Simulation summary

rev-vdW-DF2 on r2SCAN+rVV10 geometries gives one Rh atom on free-standing monolayer 1H-MoS2 with a vacancy of one Mo and three of its S neighbours (cut from the upper face) (remark: the same calculation in r2SCAN+rVV10 missed its lab check) a binding energy (at its deepest site, against the free atom, positive if bound) of 6.97 eV and an energy relative to an adatom on the pristine sheet (at its deepest site) of -3.69 eV.
RPBE on r2SCAN+rVV10 geometries predicts that individual Pd atom on free-standing graphene with a pore-6 defect (six atoms of one ring removed), its 6 edge atoms each decorated with a single H (remark: the same calculation in r2SCAN+rVV10 missed its lab check) has a binding energy (at its deepest site, against the free atom, positive if bound) of 0.94 eV, an energy relative to the free atom (at the transition state for passing through) of 0.02 eV, an energy relative to an adatom on the pristine sheet (at its deepest site) of -0.29 eV and an energy relative to an adatom on the pristine sheet (at the transition state for passing through) of 0.67 eV.
HSE06+rVV10 on r2SCAN+rVV10 geometries gives one Au adatom on defective free-standing monolayer 1T-PtSe₂ (one Pt vacancy) (remark: the same calculation in r2SCAN+rVV10 missed its lab check; a much deeper state that heals the lattice may be missing; a lower state that displaces an atom of the sheet isn't counted) a binding energy (at its deepest site, against the free atom, positive if bound) of 3.06 eV and an energy relative to an adatom on the pristine sheet (at its deepest site) of -1.71 eV.
r2SCAN+rVV10 on rev-vdW-DF2 geometries predicts that one Au atom on suspended single-layer 1H-TaS₂ containing one Ta vacancy (remark: this method missed its lab check; noisy, as this method makes the sheet falsely magnetic) has a binding energy (at its deepest site, against the free atom, positive if bound) of 5.17 eV, an energy relative to the free atom (at the transition state for passing through) of -3.62 eV, an energy relative to an adatom on the pristine sheet (at its deepest site) of -3.47 eV and an energy relative to an adatom on the pristine sheet (at the transition state for passing through) of -1.92 eV.
HSE06+rVV10 on r2SCAN+rVV10 geometries predicts that single Ga atom on freestanding 1H-MoS₂ monolayer with an S divacancy formed by removing the top and bottom S atoms of one column (remark: the same calculation in r2SCAN+rVV10 missed its lab check) has a binding energy (at its deepest site, against the free atom, positive if bound) of 2.69 eV, an energy relative to the free atom (at the transition state for passing through) of 0.01 eV, an energy relative to an adatom on the pristine sheet (at its deepest site) of -1.19 eV and an energy relative to an adatom on the pristine sheet (at the transition state for passing through) of 1.52 eV.
RPBE on r2SCAN+rVV10 geometries gives one Sb atom on a substrate-free 1T-ZrS₂ single layer with an isolated S vacancy in the upper atomic plane of S (remark: the same calculation in r2SCAN+rVV10 missed its lab check; may not be converged) a binding energy (at its deepest site, against the free atom, positive if bound) of 1.88 eV, an energy relative to the free atom (at the transition state for passing through) of 1.38 eV, an energy relative to an adatom on the pristine sheet (at its deepest site) of -1.65 eV and an energy relative to an adatom on the pristine sheet (at the transition state for passing through) of 1.61 eV.
RPBE on r2SCAN+rVV10 geometries predicts that single Sr atom on free-standing graphene with a C monovacancy (remark: the same calculation in r2SCAN+rVV10 missed its lab check) has a binding energy (at its deepest site, against the free atom, positive if bound) of 2.97 eV, an energy relative to the free atom (at the transition state for passing through) of 4.03 eV, an energy relative to an adatom on the pristine sheet (at its deepest site) of -2.60 eV and an energy relative to an adatom on the pristine sheet (at the transition state for passing through) of 4.39 eV.
r2SCAN+rVV10 predicts that one Cu atom on free-standing graphene with a trivacancy (remark: this method missed its lab check) has a binding energy (at its deepest site, against the free atom, positive if bound) of 5.65 eV, an energy relative to bulk Cu (at its deepest site) of -1.51 eV and an energy relative to an adatom on the pristine sheet (at its deepest site) of -5.02 eV.
RPBE on r2SCAN+rVV10 geometries gives one Sb atom on free-standing pristine monolayer 1T-SnS2 (remark: the same calculation in r2SCAN+rVV10 missed its lab check; may not be converged) a binding energy (at its deepest site, against the free atom, positive if bound) of 0.51 eV and an energy relative to the free atom (at the transition state for passing through) of 1.99 eV.
rev-vdW-DF2 on r2SCAN+rVV10 geometries predicts that single Bi atom on a freestanding h-BN sheet, one layer thick, with one B atom removed (remark: the same calculation in r2SCAN+rVV10 missed its lab check) has a binding energy (at its deepest site, against the free atom, positive if bound) of 7.54 eV and an energy relative to an adatom on the pristine sheet (at its deepest site) of -7.36 eV.
r2SCAN+rVV10 predicts that Zn adatom on free-standing O-doped 1H-WS₂ monolayer (one upper-face S replaced by O) (remark: this method missed its lab check) has a binding energy (at its deepest site, against the free atom, positive if bound) of 0.31 eV, an energy relative to the free atom (at the transition state for passing through) of 5.87 eV, an energy relative to bulk Zn (at its deepest site) of 1.37 eV, an energy relative to bulk Zn (at the transition state for passing through) of 7.55 eV, an energy relative to an adatom on the pristine sheet (at its deepest site) of -0.15 eV and an energy relative to an adatom on the pristine sheet (at the transition state for passing through) of 6.04 eV.
RPBE on rescaled r2SCAN geometries gives the Al_Cu-B_i pair in copper [Fm3̄m] (108-site cell, d_pair = 3.17 Å, 3 host neighbors in common, CN(B–Cu) = 6) (remark: not checked against measurements; the lone B has another site of nearly the same energy; may not be converged with the k-mesh) a binding energy (positive if they attract) of 0.003 eV.